{"formula": "tetragonal ordered Si3Mo0.5W0.5Co2", "sg": "#139", "xc": "revTPSS", "density of electronic states g(E) within roughly 0.4 eV on either side of the Fermi level [states/eV per atom]": 0.719}
{"formula": "orthorhombic NbVNi4", "sg": "#65", "xc": "rVV10", "density of electronic states g(E) within roughly 0.4 eV on either side of the Fermi level [states/eV per atom]": 0.762}
{"formula": "Zr2BiAsSe2", "sg": "Cm", "xc": "LDA", "density of electronic states g(E) within roughly 0.4 eV on either side of the Fermi level [states/eV per atom]": 0.202, "formation energy referenced to the Immm phases of ZrAsSe and ZrBiSe [meV per atom]": -10.42}
{"formula": "Co2Al2PbSi", "sg": "Imma", "xc": "r2SCAN", "density of electronic states g(E) within roughly 0.4 eV on either side of the Fermi level [states/eV per atom]": 0.318, "spin polarization near E_F [%]": 15.70, "maximum spin magnetic moment on a single atom [μB]": 0.703}